a free-standing (011) film of 8 cation layers cut from monoclinic (P21/c) Hf0.5Zr0.5O2, Hf and Zr in alternate planes, with 3 HCl taken up on each face per 38 Å² cell / LDA on r2SCAN+rVV10 geometries (remark: not checked against measurements) / surface energy per unit area (mean of both faces, relative to the crystal and free HCl at 0 K) -0.53 J m⁻² / ΔE vs. bulk m-phase (P21/c) and free HCl at 0 K -154.1 meV per cation / total-energy change on adsorption per HCl added to the pristine slab (negative if stabilizing) -1.785 eV
(112)-oriented TiN surface (Fm-3m), unreconstructed, vicinal to Ti-ended (111), second lowest-energy edge termination in PBEsol at midway chemical potentials, whose least coordinated atom is Ti with 3 neighbours, with 0.33 more N atoms per period than the crystal and its terraces would have / PBEsol (remark: not checked against measurements) / surface energy per unit area (chemical potentials midway between the pure elements' limits) 3.35 J m⁻²
a free-standing (100) film of 6 cation layers cut from cubic (fluorite, Fm-3m) CeO2, with 1 × (O added as a peroxide) on each face per 29 Å² cell / one-shot HSE06 on r2SCAN+rVV10 orbitals and geometries (remark: not checked against measurements) / surface energy per unit area (mean of both faces, relative to the crystal and free O2 at 0 K) 1.45 J m⁻² / excess energy over bulk cubic fluorite (Fm-3m) and gas-phase O<sub>2</sub> at 0 K 443.2 meV per cation / energy change on O<sub>2</sub> uptake by the bare film to form peroxide, per oxygen atom added (negative if favored) -0.116 eV / ΔIP vs. bare film (bulk VBM reference, mean of both surfaces) 0.31 eV
a free-standing (010) film of 2 cation layers cut from polar orthorhombic (Pca21) HfO2, polar axis c, bare / r2SCAN+rVV10 (remark: not checked against measurements; it may have no barrier to the lower form; only metastable) / surface energy per unit area (mean of both faces) 2.19 J m⁻² / energy measured from that of the bulk P21/c monoclinic structure 1845.1 meV per cation / E<sub>rel</sub> with respect to the lowest minimum located for this film 400 meV per cation / absolute electrostatic potential energy difference between the vacuum regions on either side of the slab 0.01 eV
a free-standing (010) film of 6 cation layers cut from brookite (Pbca) TiO2, indexed on a 9.2 × 5.4 × 5.1 Å cell, with 5 H2O taken up on each face per 47 Å² cell / LDA on r2SCAN+rVV10 geometries (remark: the same calculation in r2SCAN+rVV10 missed its lab check) / surface energy per unit area (mean of both faces, relative to the crystal and free H2O at 0 K) -1.11 J m⁻² / total-energy change on adsorption per H<sub>2</sub>O added to the pristine slab (negative if stabilizing) -1.347 eV